Na3MgYSe4 (P-43m)
functional: PBE
density: 3.141 g cm⁻³
mean distance to the closest neighbouring atom: 2.756 Å
unit cell dimension a: 6.409 Å
mean Mg-site bond distance (CN = 4): 2.741 Å

PbTiO3 (R3m)
functional: PBEsol
density: 8.174 g cm⁻³
mean distance to the closest neighbouring atom: 1.996 Å
unit cell dimension a: 5.561 Å
cell parameter along the c axis: 6.897 Å
mean Pb-site bond distance (CN = 12): 2.806 Å
lab value: PbTiO3 (P4mm): density 7.96 g/cm³

ZrNb3Si2Ge2 (Pmm2), 12 GPa
functional: PBE
density: 7.495 g cm⁻³
mean distance to the closest neighbouring atom: 2.603 Å
mean Nb-site bond distance (CN = 12): 2.844 Å

Bi2FeGaO6 (R3)
functional: PBE
density: 8.242 g cm⁻³
mean distance to the closest neighbouring atom: 2.026 Å
unit cell dimension a: 5.623 Å
cell parameter along the c axis: 14.11 Å
mean Ga-site bond distance (CN = 6): 2.048 Å

NbTa (P4/mmm)
functional: PBE
density: 12.25 g cm⁻³
mean distance to the closest neighbouring atom: 2.765 Å
unit cell dimension a: 2.765 Å
cell parameter along the c axis: 4.855 Å
mean Nb-site bond distance (CN = 12): 3.000 Å

FeMnCuNi (Pmmm)
functional: PBE
remark: not the ground state
density: 8.127 g cm⁻³
mean distance to the closest neighbouring atom: 2.541 Å
unit cell dimension a: 3.569 Å
lattice constant b: 3.619 Å
cell parameter along the c axis: 3.686 Å
mean Cu-site bond distance (CN = 12): 2.563 Å

GaAl2As3 (Cmcm)
functional: PBE
density: 4.206 g cm⁻³
mean distance to the closest neighbouring atom: 2.470 Å
unit cell dimension a: 4.298 Å
lattice constant b: 22.18 Å
cell parameter along the c axis: 5.774 Å
first-shell ⟨d⟩ at the As site: 2.548 Å

YbSnWO6 (P4mm)
functional: PBEsol
density: 7.935 g cm⁻³
mean distance to the closest neighbouring atom: 1.979 Å
unit cell dimension a: 3.863 Å
mean Sn-site bond distance (CN = 5): 2.005 Å

NbWCP (Pmma)
functional: r2SCAN
density: 10.09 g cm⁻³
mean distance to the closest neighbouring atom: 2.260 Å
unit cell dimension a: 5.684 Å
lattice constant b: 3.191 Å
cell parameter along the c axis: 5.802 Å
mean P-site bond distance (CN = 6): 2.521 Å

CuCd2GaS4 (Cm)
functional: PBE
density: 4.460 g cm⁻³
mean distance to the closest neighbouring atom: 2.380 Å
unit cell dimension a: 13.36 Å
lattice constant b: 3.979 Å
cell parameter along the c axis: 6.910 Å
β (conventional cell): 99.54 degrees

CrTaNbC3 (I4mm)
functional: LDA
density: 9.929 g cm⁻³
mean distance to the closest neighbouring atom: 2.080 Å
unit cell dimension a: 3.064 Å
cell parameter along the c axis: 12.89 Å
mean Cr-site bond distance (CN = 6): 2.141 Å

Be2CGe (P63/mmc)
functional: PBE
density: 3.811 g cm⁻³
mean distance to the closest neighbouring atom: 2.083 Å
unit cell dimension a: 2.966 Å
cell parameter along the c axis: 11.75 Å
mean Be-site bond distance (CN = 3): 1.799 Å